- SrHfTeO$_{6}$ (P$\bar{3}$1c): r2SCAN rms displacement at 298 K (O, c) 0.096 Å, rms displacement at 298 K (O, perpendicular to c) 0.090 Å
- MgIn2P2 (P63/mmc): r2SCAN rms displacement at 298 K (Mg, c) 0.116 Å, rms displacement at 298 K (Mg, perpendicular to c) 0.130 Å, rms displacement at 298 K (In, c) 0.103 Å, rms displacement at 298 K (In, perpendicular to c) 0.107 Å, rms displacement at 298 K (P, c) 0.111 Å, rms displacement at 298 K (P, perpendicular to c) 0.101 Å
- chalcopyrite CdSnSb$_{2}$: r2SCAN+rVV10 rms displacement at 298 K (Cd, c) 0.152 Å, rms displacement at 298 K (Cd, perpendicular to c) 0.151 Å, rms displacement at 298 K (Sn, c) 0.118 Å, rms displacement at 298 K (Sn, perpendicular to c) 0.124 Å, rms displacement at 298 K (Sb, c) 0.126 Å, rms displacement at 298 K (Sb, perpendicular to c) 0.125 Å
- BaCa$_{4}$Co$_{2}$N$_{4}$ (P4/ncc): r2SCAN rms displacement at 298 K (N, c) 0.080 Å, rms displacement at 298 K (N, perpendicular to c) 0.103 Å
- Ag$_{2}$MgP$_{2}$S$_{6}$ (C2/c): r2SCAN+rVV10 rms displacement at 298 K (Ag, a) 0.124 Å, rms displacement at 298 K (Ag, b) 0.125 Å, rms displacement at 298 K (Ag, c) 0.293 Å, rms displacement at 298 K (Mg, a) 0.113 Å, rms displacement at 298 K (Mg, b) 0.108 Å, rms displacement at 298 K (Mg, c) 0.130 Å
- Sr$_{3}$Al$_{2}$As$_{4}$ (C2/c): r2SCAN+rVV10 rms displacement at 298 K (As, a) 0.091 Å, rms displacement at 298 K (As, b) 0.084 Å, rms displacement at 298 K (As, c) 0.102 Å
- SrRhTeO$_{6}$ (P$\bar{3}$1c): r2SCAN rms displacement at 298 K (O, c) 0.096 Å, rms displacement at 298 K (O, perpendicular to c) 0.088 Å
- LiMnO(AsO4) (P-1): r2SCAN+U rms displacement at 298 K (Li, a) 0.112 Å, rms displacement at 298 K (Li, b) 0.125 Å, rms displacement at 298 K (Li, c) 0.138 Å, rms displacement at 298 K (Mn, a) 0.060 Å, rms displacement at 298 K (Mn, b) 0.060 Å, rms displacement at 298 K (Mn, c) 0.055 Å